Calculated properties

beta-gallium oxide, O monovacancy adjacent to Ca incorporated on the Ga sublattice (VO–CaGa), charge -1, on the O site with 3 Ga at 1.84 to 1.94 Å and the Ga site with 6 O at 1.94 to 2.07 Å, atom: Ga with 3 O at 1.87 to 1.91 Å and 1 Ga at 2.53 Å, 1.6 Å from the defect by DFT (r2SCAN) (remark: the vacancy's electrons may be shared out unevenly) => net Bader charge on Ga in the ground state 1.28 e, defect-induced change in the Bader charge on gallium -0.63 e
gaseous TiH(vinyl)3, name: hydridotrivinyltitanium by binary-encounter-Bethe (BEB) theory on G0W0 levels//ωB97X-D3(BJ) (remark: not checked against measurements) => peak value of the total electron ionisation cross-section Q_ion 21.2 Å², E(σ_max) for electron-impact ionization 70 eV
Ga on Ti's site in amorphous TiB2, mean over sites by DFT (r2SCAN) (remark: not checked against measurements; a learned potential made the glass; some hops end in hardly any well; some hops differ from the host atom's; sites were chosen for an easy hop of the host's atom) => Q − Q_self for the vacancy hop, with Ti as the self-diffusing atom (barrier difference less binding) -1.33 eV
the reaction MoH2(EtCp)2* → MoH2(cyclo[C(CHCH3)CHCHCHCH])(EtCp)* + H* on Mo(110) precovered with 9.1 NH per nm², 1.75 nm² cell by optB88-vdW//rev-vdW-DF2 (remark: the same calculation in rev-vdW-DF2 missed its lab check on clean surfaces' barriers; the layer rearranges into a higher form than its reference, and a lower one may exist; an adsorbate's ring lies on the surface, and has nearly left its metal; the layer has a lower arrangement that the search missed) => activation energy from the adsorbed reactant 0.60 eV
interstitial H near the interfaces of the HfO₂/SiO₂ stack on Si(001), 4.8 Å into the amorphous HfO2 from interface 2, the first interface of SiO2 with HfO2, bonded to 1 O at charge +1, bonded to 3 Hf at charge -1, Fermi level at the VBM of Si, against H2 molecules by HISS (remark: one site in one model; not checked against measurements) => E^f (q = +1) 0.13 eV, E^f (q = -1) 0.83 eV
an O vacancy near the interface of monoclinic HfO2(001) on amorphous SiO2, 6.0 Å into the amorphous SiO2 from interface 1, total charge 0, reaction: Si-Si + HF → Si-F + H-Si by r²SCAN + transition-state theory with a kT/h prefactor (remark: one path at one site in one model; not checked against measurements) => log10 kf (kf in s⁻¹, ZPE-corrected) at 125 °C -7.2, log10 kf (kf in s⁻¹, ZPE-corrected) at 400 °C 1.2, base-10 logarithm of the reverse rate constant (s⁻¹) including zero-point energy at 125 °C -22.0, base-10 logarithm of the reverse rate constant (s⁻¹) including zero-point energy at 400 °C -7.5
reactant complex of the gas-phase protolysis Mo((CH3)3CN)2(N(CH3)2)2 + CH3OH → Mo((CH3)3CN)2(N(CH3)2)(CH3O) + HN(CH3)2, spin-zero state by PBE0-D3(BJ)//ωB97X-D3(BJ) (remark: not checked against measurements) => H − H(separated reactants) at 298 K -29.2 kJ/mol
amorphous InGaZnO₄ with a low mass density of 5.53 g cm⁻³, O atom (neighbours Ga at 1.85 Å (which has 4 O), Ga at 1.89 Å (4 O), Zn at 2.03 Å (4 O); 2.53 Å from the defect) at an O vacancy (charge +2; the missing O was bonded to 1 In, 1 Ga and 1 Zn; nearest metals Zn at 2.4 Å, In at 2.5 Å, Ga at 2.7 Å, Zn at 3.0 Å and In at 3.2 Å), 1 eV smearing, energy calibration from the experimental ZnO peak position by LAK with a full core hole on r²SCAN geometries (remark: such values missed their lab check; a learned potential made the glass) => E_onset (O K-edge, σ = 0.25 Mb) 532.72 eV, normalized first moment of the O K-edge XAS spectrum over 528–548 eV 538.29 eV, energy position E_max of the only O K-edge XAS maximum 534.7 eV
bare monoclinic HfO2(-111), ordered monolayer of the carboxylic acid C8H8O2 (R-COOH → RCOO* + H*, R = benzyl, H* on a surface anion), 2.29 molecules per nm², 1 per cell by rev-vdW-DF2 (remark: this kind of calculation missed its lab check; such changes were mostly too negative) => work function change upon coating (vacuum level shift, no band bending) -1.32 eV
vitreous As₂Se₃, one H2 molecule, at the bottleneck of one simulation cell, centered 2.2 Å from the nearest atom of the unperturbed glass, shortest guest–host contact H···Se 2.59 Å by rev-vdW-DF2 on r²SCAN+rVV10 geometries (remark: not checked against measurements; a learned potential made the glass; a lower path may be missing) => permeation barrier (highest point on the lowest-barrier path through the glass, relative to the free gas) 0.45 eV, Ea for diffusion (highest transition state on the easiest route through the glass vs. the most stable site) 0.52 eV
amorphous In-Ga-O with In:Ga = 1:1, O atom (neighbours Ga at 1.91 Å (which has 5 O), In at 2.09 Å (6 O), In at 2.11 Å (5 O)), defect-free, melt-quenched sample 5, broadened by 1 eV, energy scale aligned to the experimental peak of ZnO by LAK with a full core hole on r²SCAN geometries (remark: such values missed their lab check; a learned potential made the glass) => E_onset (O K-edge, σ = 0.25 Mb) 531.53 eV, normalized first moment of the O K-edge XAS spectrum over 528–548 eV 538.63 eV, oxygen K-edge absorption peak energy (1st of 2 peaks) 532.9 eV, E_peak (O K-edge XAS, 2nd of 2 peaks) 540.0 eV
a-BN with sp² hybridization, reaction B-N + HCl → B-Cl + H-N of one molecule with one B-N bond, post-reaction structure, one 1.44 Å bond selected for a low transition state, 3 N on the attacked B, 3 B on the leaving N, angles to that bond at N of 106° and 112° by r²SCAN+rVV10 (remark: the glass is a bond-switching model) => Bader charge on the attacked B atom 2.20 e, partial charge (Bader) on the leaving N -1.93 e, q_Bader(Cl of the molecule) -0.75 e, Bader charge on the transferred H atom 0.44 e
hydroxylated α-cristobalite SiO₂(101) with 4.9 single silanols per nm², reaction O-SiH2I* + H2O → O-SiH2(OH)* + HI (co-reactant's ligand exchange; following O-H* + SiH2I2 → O-SiH2I* + HI; the grafted Si is bonded to one O of the surface), surface cell area 1.63 nm² by transition-state theory on ωB97M-V//r²SCAN+rVV10 with a CCSD(T) cluster correction (remark: r2SCAN+rVV10 missed its lab check on barriers) => decadic logarithm of the rate per available site in 1/s, from the gas phase over the barrier, at 1 Torr and 100 °C -0.4, decadic logarithm of the rate per available site in 1/s, from the gas phase over the barrier, at 1 Torr and 200 °C -0.2, decadic logarithm of the rate per available site in 1/s, from the gas phase over the barrier, at 1 Torr and 300 °C 0.0, decadic logarithm of the rate per available site in 1/s, from the gas phase over the barrier, at 1 Torr and 400 °C 0.2, log k (base 10, s⁻¹) referenced to the adsorbed state, T = 100 °C 2.8, log k (base 10, s⁻¹) referenced to the adsorbed state, T = 200 °C 4.7
Al2La in Fd-3m, interstitial O next to a vacancy of Al by r²SCAN + defect scattering theory (remark: not checked against measurements) => specific residual resistivity (dilute limit) 48.5 μΩ cm per at.%
bare β-Si3N4(0001), reaction AlMe2* → AlMe* + Me* (further dissociation; following AlMe3 → AlMe2* + Me*; the grafted Al is bonded to three N and one Si of the surface), 1.50 nm² surface cell by HSE06-D3(BJ)//r²SCAN+rVV10 (remark: not checked against measurements; a ligand had already left the adsorbed group, unlike in the equation; a lower path may exist; the starting fragment isn't quite the equation's) => Ea 1.25 eV, reverse barrier height 0.85 eV
Pt₂Al₃ intermetallic in P3̄m1, freestanding [101̄0]-oriented nanowire, 0.75 nm in diameter,, 20 atoms per unit cell, composition Al₁₂Pt₈ by PBEsol on rescaled r²SCAN geometries (remark: not checked against measurements; partly reconstructed from the ideal cut; a lower structure may have been missed) => energy per atom relative to the bulk crystal at 0 K 1.028 eV atom⁻¹, excess energy normalized by the nominal surface area at 0 K 1.93 J/m2